First-principles data

hexagonal La₂O₃ in P3̄m1, Pt dopant on a La site (Pt_La) by DD-RSH-CAM (remark: this charge state isn't settled) -> d_min(Pt–O), q = +1 2.08 Å, displacement of Pt from the lattice site in charge state +1 0.31 Å, d_min(Pt–O), q = -1 2.01 Å, displacement of Pt from the lattice site in charge state -1 1.20 Å, d_min(Pt–O), q = -3 2.01 Å, displacement of Pt from the lattice site in charge state -3 1.28 Å